gas-phase dissociative ionization e⁻ + In(OMe)3 → In(OMe)2 + OCH3⁺ (rearranged) + 2 e⁻ by CCSD(T)//ωB97X-D3(BJ) (remark: not checked against measurements) => thermochemical onset at 0 K 10.11 eV